Task: estimate the PET-OMat-S (machine-learned potential) result for Co4MnVS8 in R3m, #160.
Answer: C44 41.72 GPa, ν (Hill average) 0.289, polycrystalline longitudinal elastic wave velocity vl 5.742 km/s, transverse sound velocity vt of the polycrystalline aggregate 3.130 km/s and Debye temperature from elastic wave velocities 421.7 K

Q: What does WC give for ZnPd2In in Fm-3m, #225?
A: The C44 is 67.42 GPa and the ν (Hill average) is 0.417.

Q: What does SevenNet-l3i5 (machine-learned potential) give for Ca3CuN2O in P4/mmm?
A: The C44 is 31.41 GPa, the ν (Hill average) is 0.278, the polycrystalline longitudinal elastic wave velocity vl is 6.095 km/s, the transverse sound velocity vt of the polycrystalline aggregate is 3.381 km/s and the Debye temperature from elastic wave velocities is 450.7 K.

Q: What does SevenNet-l3i5 (machine-learned potential) give for TiMnSb in P4/nmm, #129?
A: The C44 is 9.63 GPa and the ν (Hill average) is 0.405.

Q: What does PET-OMat-S (machine-learned potential) give for PbSb2O6-type NiSb2O6?
A: The C44 is 49.67 GPa, the ν (Hill average) is 0.289, the polycrystalline longitudinal elastic wave velocity vl is 5.789 km/s, the transverse sound velocity vt of the polycrystalline aggregate is 3.153 km/s and the Debye temperature from elastic wave velocities is 458.3 K.

Q: What does MACE-MPA-0 (machine-learned potential) give for Al3PO7 in R3m?
A: The C44 is 78.73 GPa, the ν (Hill average) is 0.279, the polycrystalline longitudinal elastic wave velocity vl is 9.230 km/s, the transverse sound velocity vt of the polycrystalline aggregate is 5.108 km/s and the Debye temperature from elastic wave velocities is 775.2 K.

Q: What does PET-MAD-S 1.6 (machine-learned potential) give for Cd2LaInSi in I4mm, #107?
A: The C44 is 24.63 GPa, the ν (Hill average) is 0.321, the polycrystalline longitudinal elastic wave velocity vl is 3.854 km/s, the transverse sound velocity vt of the polycrystalline aggregate is 1.979 km/s and the Debye temperature from elastic wave velocities is 230.4 K.

Q: What does DFT-PBEsol give for Sr2RuZnO6 in I4/m, #87?
A: The C44 is -15.17 GPa and the maximum site-projected spin moment is 1.058 Bohr magnetons.